Calculated properties

Calculations on TlMo6S8 in R-3 with r2SCAN meta-GGA yield a g(EF) of 0.67 per eV per atom.